Computed values

## GeSiO4 (space group P21/c), +1% uniaxial strain along [100], other dimensions held
PBE results
energy relative to the unstrained cell: 1.135 meV/atom
uniaxial stress, positive in tension: 4.102 GPa

## HfZrNbN3 (hafnium zirconium niobium nitride) (space group P-3m1), uniaxially strained by -1% along [11-20]
PET-OMAD-S (machine-learned potential) results
energy relative to the unstrained cell: 1.029 meV/atom
uniaxial stress, positive in tension: -2.923 GPa

## K2Na3Ag3Se4 (potassium sodium silver selenide) (space group Cm), +2% (001) biaxial strain
PET-OMat-S+D3(BJ) (machine-learned potential) results
energy relative to the unstrained cell: 3.084 meV/atom
mean in-plane stress, positive in tension: 0.901 GPa

## W2Re intermetallic (space group Fmmm), +1% (001) biaxial strain
SevenNet-l3i5 (machine-learned potential) results
energy relative to the unstrained cell: 4.962 meV/atom
mean in-plane stress, positive in tension: 4.869 GPa

## ordered Ge2.5Si0.5N4 (space group R-3m), +3% (0001) biaxial strain
WC results
remark: doubtful: it includes the strain energy of another functional's geometry
energy relative to the unstrained cell: 29.54 meV/atom

## Ta2Nb3VN6 (space group P3m1), +1% uniaxial strain along [1-100]
PET-MAD-S 1.6 (machine-learned potential) results
energy relative to the unstrained cell: 1.677 meV/atom
uniaxial stress, positive in tension: 4.994 GPa

## In4Ga2As3Sb3 (space group C2), uniaxially strained by +2.4% along [001]
PBEsol results
energy relative to the unstrained cell: 2.512 meV/atom
uniaxial stress, positive in tension: 1.196 GPa

## ZrNI (space group R-3m), -1.5% biaxial strain in the (0001) plane
MACE-MPA-0+D3(BJ) (machine-learned potential) results
energy relative to the unstrained cell: 6.711 meV/atom
mean in-plane stress, positive in tension: -3.533 GPa

## anatase TiO2, -2.25% uniaxial deformation along [001], cell otherwise fixed
rev-vdW-DF2 results
energy relative to the unstrained cell: 3.687 meV/atom
uniaxial stress, positive in tension: -4.545 GPa

## HfSiO4 (space group F-43m), -1.5% (001) biaxial strain
PBEsol results
energy relative to the unstrained cell: 2.198 meV/atom
mean in-plane stress, positive in tension: -1.023 GPa

## Pt3PdGeSi3 (space group Pm), +2% uniaxial deformation along [100], cell otherwise fixed
SevenNet-l3i5 (machine-learned potential) results
energy relative to the unstrained cell: 3.698 meV/atom
uniaxial stress, positive in tension: 3.639 GPa

## Fe9PtSn2 (space group Cmmm), +1.2% uniaxial strain along [100]
MACE-MPA-0 (machine-learned potential) results
energy relative to the unstrained cell: 0.975 meV/atom
uniaxial stress, positive in tension: 1.862 GPa

## zinc-blende InP, -4.5% (001) biaxial strain
GFN1-xTB (tight binding) results
energy relative to the unstrained cell: 28.02 meV/atom
mean in-plane stress, positive in tension: -3.848 GPa

## Au4Ag5Sn3 intermetallic (space group P3m1), -2.4% (0001) biaxial strain
PET-OMat-S (machine-learned potential) results
energy relative to the unstrained cell: 7.709 meV/atom
mean in-plane stress, positive in tension: -2.584 GPa

## ordered In1.5Al0.5O3 (space group R3), -1.2% (10-10) biaxial strain
PBE results
energy relative to the unstrained cell: 3.088 meV/atom
mean in-plane stress, positive in tension: -3.223 GPa

## HfSSe (space group P2/m), uniaxially strained by -0.5% along [001]
PBE+D3(BJ) results
energy relative to the unstrained cell: 0.248 meV/atom
uniaxial stress, positive in tension: -0.627 GPa

## ZrGe2SiO8 (space group Cmmm), +1.6% biaxial strain in the (001) plane
PBEsol results
energy relative to the unstrained cell: 5.119 meV/atom
mean in-plane stress, positive in tension: 5.446 GPa

## w-BN (space group P6_3mc), uniaxially strained by +1% along [0001]
PBEsol results
energy relative to the unstrained cell: 1.769 meV/atom
uniaxial stress, positive in tension: 10.09 GPa

## CsKPdBr4 (space group Pmmm), +6.75% shear strain between [100] and [010]
PBE results
energy relative to the unstrained cell: 1.971 meV/atom
shear stress: 0.234 GPa

## beta-SrSi2 (space group I41/amd), -3% biaxial strain in the (110) plane
PET-OMat-S (machine-learned potential) results
energy relative to the unstrained cell: 18.84 meV/atom
mean in-plane stress, positive in tension: -4.570 GPa

## rhombohedral Sb, +2.25% (0001) biaxial strain
r2SCAN results
energy relative to the unstrained cell: 9.086 meV/atom
mean in-plane stress, positive in tension: 2.146 GPa

## WMoSi4 (space group P2), +4.5% uniaxial strain along [100], other dimensions held
PET-OMat-S+D3(BJ) (machine-learned potential) results
energy relative to the unstrained cell: 31.14 meV/atom
uniaxial stress, positive in tension: 15.70 GPa

## RhCo2 (space group P-6m2), +2% uniaxial strain along [0001], other dimensions held
PBE results
remark: doubtful
energy relative to the unstrained cell: 5.394 meV/atom

## Zn2GeSiN4 (space group P21), +1% biaxial strain in the (001) plane, other dimensions held
LDA results
energy relative to the unstrained cell: 3.080 meV/atom
mean in-plane stress, positive in tension: 4.815 GPa